DFT results

compound, space group, system, theory, remark, result
K2CuNbS4, Fddd, "(100) surface, 6.9 Å film", optB88-vdW, -, workfunction 4.1 eV
La2PtAl6Si4, "R-3m, no. 166", -, mBEEF, doubtful: it includes the strain energy of another functional's geometry, ΔHf -0.6 eV/atom
La2Cu3Ga4Al, "P-4m2, no. 115", "neutral missing Cu atom (4-fold site), pure-element reservoirs, 30-atom supercell", PBEsol, -, formation enthalpy 1.3 eV
Ge4C, R-3m, -, PET-MAD-S 1.6 (machine-learned potential), -, Hill-averaged shear modulus GH 50.75 GPa; Young's modulus E in the Hill approximation 127.0 GPa; elastic tensor component C11 148.9 GPa; elastic tensor component C12 44.28 GPa; elastic tensor component C13 47.18 GPa; elastic tensor component C33 197.9 GPa
LaScZn4, "F-43m, no. 216", "Ti replacing Sc, 1/4 substitution", r2SCAN, -, average DOS within approximately ±0.4 eV of the Fermi level 0.605 states/eV per atom; degree of spin polarisation around EF 11.22 %; total magnetization of the cell 2.874 Bohr magnetons; maximum spin magnetic moment on a single atom 1.852 Bohr magnetons
MgMnNi2N, "P4/mmm, no. 123", -, r2SCAN, -, atomic volume 12 Å3/atom
B2 IrAl, "Pm-3m, no. 221", "As replacing Ir, 1/16 substitution", PBEsol, -, average DOS within approximately ±0.4 eV of the Fermi level 0.307 states/eV per atom
ThPb3, -, "slab model of the (111) surface, about 11 Å thick, with bismuth in place of the outermost lead", PBEsol, doubtful, average DOS within approximately ±0.2 eV of the Fermi level 0.744 states/eV per atom
CdHgZn2Se4, "Pm, no. 6", -, GAM, -, K0 40 GPa
NbS2H, "R3m, no. 160", -, rev-vdW-DF2, -, ΔHf -1.0 eV/atom
C38-type MnAlGe, -, "Bi replacing Ge, 1/8 substitution", LDA, -, average DOS within approximately ±0.4 eV of the Fermi level 0.489 states/eV per atom; degree of spin polarisation around EF 5.59 %; total magnetization of the cell 19.02 Bohr magnetons; maximum spin magnetic moment on a single atom 2.747 Bohr magnetons
Ca2MgO3, Immm, "(001) surface, 4.9 Å film", HSEsol, -, calculated minimum direct energy gap 2.633 eV
AuAg2S2, "I4/mmm, no. 139", -, HSE06+D3(BJ), -, average DOS within approximately ±0.4 eV of the Fermi level 0.184 states/eV per atom
Zr4TiN5(110) slab, "I4/m, no. 87", 5.0 Å thin film, r2SCAN, -, mean nearest-neighbour distance 2.136 Å; distance between the top and bottom atomic planes of the slab 3.854 Å; closest atom–atom distance 2.118 Å
V3Cu2, "I4/mmm, no. 139", "Ni replacing Cu, 1/10 substitution", r2SCAN+rVV10, -, ΔE_sub -0.4 eV
GeSiC, "I-4m2, no. 119", "Ga replacing Si, 1/10 substitution", LDA, doubtful: it includes the strain energy of another functional's geometry, ΔE_sub -0.6 eV
Ti2VC3, I4/mmm, "(100) surface, 6.0 Å film", r2SCAN, -, surface energy 3.5 J m⁻²
Co7Ni2Cu, "P3m1, no. 156", -, HSE06, -, average DOS within approximately ±0.4 eV of the Fermi level 0.313 states/eV per atom; degree of spin polarisation around EF -27.18 %; maximum spin magnetic moment on a single atom 2.176 Bohr magnetons
Y3Ni2Zn(101) slab, "P4/mmm, no. 123", 12.9 Å thin film, PBEsol, -, workfunction 3.5 eV
V2CdBr6, "C2/m, no. 12", "2D form, thickness 1 layer", r2SCAN+D3(BJ), not the ground state, ionization potential (IP) 5.4 eV
L12 SnNi3, "Pm-3m, no. 221", -, PBEsol+DMFT, -, largest persistent d-electron local moment in the paramagnet 0.092 Bohr magnetons; max. d-shell μ_inst 0.986 Bohr magnetons; quasiparticle mass renormalisation 1.600
Al4P3As, "Amm2, no. 38", "neutral missing P atom (site 1 of 4), supercell of 32 atoms", r2SCAN, -, maximum spin magnetic moment on a single atom 0.068 Bohr magnetons
Mg2Ir3Sb, P-3m1, -, PBEsol, -, lowest zone-center optical phonon frequency (negative if imaginary) 104.1 1/cm
Ir3Co5, "I4/mmm, no. 139", "Al replacing Co (next to 8 Co and 4 Ir), 1/20 substitution", PBEsol+DMFT, -, largest persistent d-electron local moment in the paramagnet 1.154 Bohr magnetons; max. d-shell μ_inst 1.766 Bohr magnetons